DFT results

With DFT-HSE06, we obtain for a V_O–F pair near the Al2O3/In0.5Ga0.5As(110) heterointerface (distance to interface 1: 0.3 Å, in the a-Al2O3 that adjoins the (110)-oriented top surface of In0.5Ga0.5As there) (remark: one site in one model; includes a wider rearrangement of the stack; not checked against measurements) an EB for F relative to F_i 5.6 Å into a-Al2O3 (EF at In0.5Ga0.5As VBM, EB > 0 bound) of 0.06 eV, a binding energy of F referenced to interstitial F (5.6 Å into the amorphous Al2O3), Fermi energy at mid-gap of In0.5Ga0.5As, positive = bound of -0.46 eV and a binding energy of F relative to an interstitial F 5.6 Å into the amorphous Al2O3, EF at the conduction-band minimum of In0.5Ga0.5As (positive = bound) of -0.98 eV.